First-principles data

r2SCAN meta-GGA gives an O atom (bonded to 1 In and 3 Ga; 3.17 Å from the defect) at interstitial H (charge -1; as a hydroxyl; nearest metals Ga at 2.3 Å, Ga at 2.5 Å, Ga at 2.6 Å, Ga at 2.7 Å and Ga at 2.7 Å) in amorphous ternary oxide containing indium and gallium in a mole ratio of 1 to 5 (remark: not checked against measurements; a learned potential made the glass; metals trap two of the electrons, and in HSE06 such forms are almost never as stable as charge +1; includes a lasting rearrangement of the glass; without the cell's charged background, about 0.2 eV higher per unit of positive charge; with the core hole its sign may differ) an O 1s binding energy shift in the initial-state approximation, relative to the O mean in the pristine film of 0.51 eV and an initial-state ΔBE(O 1s) vs. the same atom without the defect of 0.10 eV.
HSE06 hybrid DFT gives Co substituting for Ti (Co_Ti) in rutile (titanium(IV) oxide) (charge +1, spin 1, about C1 symmetry, nucleus: O with 3 Ti at 1.94 to 1.98 Å, 2.83 Å from the atom with the most spin) (remark: this charge is never the stable one) a l = 1 component of the spin population in the atom's PAW sphere of 0.014 electrons.
optB88-vdW//rev-vdW-DF2 gives SiH₂I on CH₃-precovered (4.8 nm⁻²) Si-terminated tetragonal WSi₂(112) (surface cell area 1.24 nm²) (remark: the same calculation in rev-vdW-DF2 missed its lab check on clean surfaces; the surface itself rearranges; an adsorbed state may be short-lived) a shift in adsorption energy vs. the clean surface (positive if weaker) of 0.60 eV.
r2SCAN+rVV10 on rev-vdW-DF2 geometries predicts that an ordered monolayer of the carboxylic acid C5H10O2 (R-COOH → RCOO* + ½ H2, R = butyl) on uncoated W₂N(001) in the tetragonal β-Mo₂N structure type (remark: not checked against measurements; the uncoated surface has a lower, rebuilt form; a small difference, which magnifies errors) has a ΔE_rxn per additional molecule for a coverage change from 3.64 to 5.46 nm⁻² (exothermic if negative) of -3.4 eV.
PBEsol on rescaled r2SCAN geometries gives a freestanding 0.36 nm (101) film of Os₂Al₃ in #139 (6-layer slab, Al-terminated on both sides, outermost Al–Al interlayer spacing 0.59 Å before relaxation) (remark: not checked against measurements) an energy ΔE above the bulk crystal at T = 0 K with Al metal as the reservoir for atoms in excess of stoichiometry of 0.826 eV atom⁻¹ and a surface energy per nominal area at 0 K (excess atoms referenced to Al metal) of 1.76 J m⁻².
RPBE on r2SCAN geometries gives vacancy-mediated migration of Cr in vanadium aluminium carbide in #194 (replacing aluminum, with an aluminum-site vacancy as its partner) a transition-state chromium magnetic moment of 2.60 Bohr magnetons.
DD-r2SCAN gives the Pt interstitial (Ptᵢ) in α-aluminum(III) oxide in #167 (net magnetization 1 μB (q = +1), 0 μB (q = 0)) (remark: other motions may carry the capture; one vibration describes it poorly; such barriers missed their lab check, and real ones can be far lower) a Marcus barrier height for electron trapping at the defect with charge +1 of 1.04 eV.
r2SCAN-D4/SMD//B3LYP-D4 predicts that the transformation of H₂O₂ plus SiF(OH)₃ into H₂O plus SiF(OH)₂(OOH) under aqueous conditions (in pure water, 1 M undissociated molecules, continuum solvation only) (remark: checked against only a few measurements) has a free energy of reaction ΔGr (T = 25 °C) of 27.7 kJ/mol.
r2SCAN on HSE06 geometries predicts that Ru substituting for Al (Ru_Al) in 2H-aluminium nitride (q = 0, S = 1/2, approximately C1 symmetry) has a total net spin on aluminum atoms of 0.07 electrons, a total net spin on nitrogen atoms of 0.26 electrons and a total net spin on ruthenium atoms of 0.67 electrons.
PBEsol + Landauer transport predicts that Cl substituting for Al at the Σ5 (210)[001] symmetric tilt grain boundary in CsCl-type RuAl (0.84 solute atoms per nm²) (remark: the same calculation in r2SCAN missed its lab check on pure metals' clean boundaries; may not be converged) has an impurity-induced excess boundary resistance (resistance × area) of -0.010 fΩ m², a specific resistance (resistance × area) of 1.69 fΩ m², a R̄ of 69.3 % and an area-normalised Landauer conductance, G/A of 0.4109 ×10¹⁵ S/m².
rev-vdW-DF2//r2SCAN+rVV10 gives WF₆ on clean β-Si₃N₄(101̄0) (coverage 0.76 per nm², reacted: split into WF4 (on N) and 2 × F (on Si), 2 W-F bonds opened) (remark: not checked against measurements; other products may be lower) an adsorption energy of the reacted state relative to the gas-phase molecule (negative if exothermic) of -6.62 eV.
r2SCAN meta-GGA predicts that bulk ZnTe (F-43m) in which 3.12% of the tellurium sites are occupied by arsenic (impurity density 5.6×10²⁰ cm⁻³) (periodically arranged neutral impurities, cell dimensions from r2SCAN+rVV10 for the undoped crystal, no spin-orbit interaction) (remark: the same calculation in HSE06 missed its lab check) has a calculated doping-induced change in the separation of the host-like conduction and valence band edges of -0.056 eV.
DFT-LDA gives Hf-substituted Ruddlesden-Popper Sr₅Ti₄O₁₃ (1 Hf on Ti sites per 2 f.u.) (stress-free, space group C2, the ideal Ruddlesden-Popper cell's axes a ≤ b, single domain at 0 K and fixed strain) (remark: the same calculation in r2SCAN+rVV10 missed its lab check; a very soft mode makes the permittivity uncertain along one axis; functionals disagree on whether it's polar) a lowest principal static dielectric constant of 47.1, a principal static dielectric constant ε2 (ε1 ≤ ε2 ≤ ε3) of 220 and an ε_static (largest eigenvalue) of 231.
RPBE//rev-vdW-DF2 gives the reaction Si2Cl6* → SiCl2SiCl3* + Cl* on Si-terminated IrSi(011) (axes b < a < c) precovered with 3.8 PF3 per nm² (surface cell area 1.57 nm²) (remark: the saddle has no imaginary mode on a rigid slab; the saddle is mainly another motion than the bond's breaking) an Ea,app (from the gas-phase reactant) of 2.52 eV and an ETS(covered) − ETS(clean), both relative to the gas phase of 1.01 eV.
LAK on r2SCAN geometries predicts that MgZnO₂(Pmc21):Hf_Mg 12.5%, 2.6×10²¹ cm⁻³ (long-range-ordered alloy, q = 0 dopant with periodic images, r2SCAN lattice of the undoped host, site point group m, no SOC) (remark: not checked against measurements; the host is distorted throughout the cell) has a shift of the valence band maximum on doping, referenced to the host atomic cores of -0.194 eV, a VBM spectral weight of 74 % and a Hf-projected weight of the valence-band edge of 0.3 %.
G0W0@ωB97X-D3(BJ)//ωB97X-D3(BJ) gives gaseous IrO2Br (name: bromodioxoiridium) (remark: not checked against measurements) an EB of occupied level 13 (numbered from the HOMO, degenerate levels grouped) of 29.7 eV and an EB of occupied level 14 (numbered from the HOMO, degenerate levels grouped) of 31.2 eV.